r2SCAN run on TaNi2Ir (space group Amm2) finished: Fermi-level DOS including spin-orbit effects = 0.28 per eV per atom, spin-orbit-corrected cohesive energy E_coh = 6.24 eV per atom
r2SCAN run on monoclinic SiS₂ (space group P2₁/c) finished: band gap Eg neglecting spin-orbit coupling (r2SCAN) = 3.40 eV
r2SCAN run on tetragonal Mg₄AuZn (space group I422) finished: calculated Eg^SOC = 0.00 eV
r2SCAN+U run on monoclinic Sr₂Mn(PO₄)(P₂O₇) (space group P2₁/c) finished: modulus of rigidity = 41.9 GPa, Young's modulus (Y) = 104 GPa, Poisson's ratio (μ) = 0.24, density ρ = 3.85 g/cm³, incompressibility K = 66.4 GPa, universal anisotropic index = 0.36
r2SCAN run on tetragonal Nb₅Ga₂Al (space group I4/mcm) finished: average volume of niobium atoms by Bader partitioning = 17.4 Å^3, average volume of gallium atoms by Bader partitioning = 16.8 Å^3, average volume of aluminum atoms by Bader partitioning = 16.0 Å^3
r2SCAN run on Ni8Pd6Cu (space group P-1) finished: average Ni Bader charge = 0.18 e, average Pd Bader charge = -0.26 e, average Cu Bader charge = 0.16 e
r2SCAN run on tetragonal Sc₃RuZn₂ (space group P4/mmm) finished: Sc 3d PDOS per atom integrated over occupied states = 2.0, scandium 3d band centre (filled states only, Fermi level at zero) = -1.70 eV, Ru 4d PDOS per atom integrated over occupied states = 7.5, ruthenium 4d band centre (filled states only, Fermi level at zero) = -2.02 eV, Zn 3d PDOS per atom integrated over occupied states = 9.9, zinc 3d band centre (filled states only, Fermi level at zero) = -7.22 eV
r2SCAN run on MgCu4Ga (space group F-43m) finished: 11 component of the elastic stiffness tensor in Voigt notation = 150 GPa, 12 component of the elastic stiffness tensor in Voigt notation = 102 GPa, 44 component of the elastic stiffness tensor in Voigt notation = 44.9 GPa
r2SCAN run on trigonal CsTlHfF₆ (space group P312) finished: E_form = -3.40 eV per atom
r2SCAN + SOC run on CsLiHfS3 (space group Cmcm) finished: valence-band spin splitting = 0.00 meV, k-linear spin-splitting coefficient of the valence band = 0.00 eV Å, energy separation of the spin-split conduction bands = 0.00 meV, conduction band spin splitting parameter αc = 0.00 eV Å
r2SCAN run on tetragonal HfRhPdGa (space group I-4m2) finished: N(EF) = 0.13 per eV per atom
r2SCAN+rVV10 run on rhombohedral K₂HgThI₆ (space group R3) finished: Th–I nearest-neighbor distance = 3.07 Å, K–I nearest-neighbor distance = 3.44 Å, K–Hg nearest-neighbor distance = 3.75 Å
HSE06 run on monoclinic Ba₃Mg₂As₄ (space group C2/m) finished: calculated energy band gap = 0.13 eV
r2SCAN run on Fe2Ga (space group P63/mmc) finished: E_form = -0.03 eV per atom
r2SCAN+U run on monoclinic Ba₃Mn₂Ge₄O₁₄ (space group C2) finished: magnetization = 0.28 T
r2SCAN run on orthorhombic TbCoC₂ (space group Amm2) finished: absorptive part ε2 of the interband dielectric function averaged from 800 to 2500 nm = 17
r2SCAN run on rhombohedral SrAu₆Ge₃ (space group R3) finished: N(EF) = 0.41 per eV per atom
r2SCAN run on orthorhombic GdScO₃ (space group Imma) finished: magnitude of CQ(Sc) = 12.6 MHz, highest Sc NQR frequency = 2.41 MHz
r2SCAN run on tetragonal FeRu₃Ga₂ (space group P4/mmm) finished: maximum sphere-projected spin moment = 3.08 μ_B
r2SCAN run on monoclinic Na₂PbOsO₆ (space group C2/m) finished: E_form = -1.32 eV per atom
r2SCAN run on hexagonal NaEuPt₂P₂ (space group P6₃/mmc) finished: Pt–P nearest-neighbor distance = 2.32 Å, Eu–P nearest-neighbor distance = 3.11 Å, Na–Pt nearest-neighbor distance = 3.17 Å
r2SCAN run on ThCr2Si2-type BaZn₂As₂ finished: N_5d(EF) of Ba in states/(eV·Ba atom) = 0.006, N_3d(EF) of Zn in states/(eV·Zn atom) = 0.00, N_4s(EF) of As in states/(eV·As atom) = 0.00, N_4p(EF) of As in states/(eV·As atom) = 0.011
r2SCAN run on monoclinic Bi₂ScRhO₆ (space group P2₁/c) finished: bulk/shear modulus ratio = 2.51, longitudinal wave velocity = 5.58 km/s, transverse elastic wave velocity vt = 2.85 km/s, vm = 3.19 km/s, Debye temperature = 409 K, minimum lattice thermal conductivity = 1.2 W/(m K)
r2SCAN run on hexagonal TaTcSi (space group P-62m) finished: unscreened plasma energy of the conduction electrons = 2.80 eV, smallest eigenvalue of the unscreened plasma frequency tensor = 2.31 eV, position of the lowest plasmon resonance = 22.70 eV, percentage of solar radiation absorbed by an opaque slab = 46 %, visible light transmittance of a 10 nm film = 16 %, width of the hyperbolic region = 0.00 eV